DFT results

| Crystal | Space group | Theory | Result |
|---|---|---|---|
| rhombohedral Sc2S3O12 | R-3c | HSE06 | theoretical VBM–CBM gap 6.6 eV |
| type-I clathrate Ba4Si23 | - | r2SCAN | formation energy from the elements -0.1 eV per atom |
| orthorhombic Zn3Cu | Cmcm | r2SCAN | V/N 13 Å³/atom |
| cubic TiMgF6 | Fm-3m | r2SCAN | formation energy from the elements -3.8 eV per atom |
| δ-Y2S3 | - | r2SCAN | total magnetic moment per atom 0.0 μB/atom |
| tetragonal GaFeK2Te4 | I-42m | r²SCAN+rVV10 | electron effective mass m* 2.54 m0 |
| trigonal Zn2CsAsH2 | P-3m1 | r²SCAN+rVV10 | density 4.67 g/cm^3; energy relative to competing phases 100 meV/atom; crystal binding energy relative to isolated atoms 2.20 eV per atom |
| hexagonal NiMgN | P-6m2 | r2SCAN | total magnetic moment per atom 0.0 μB/atom |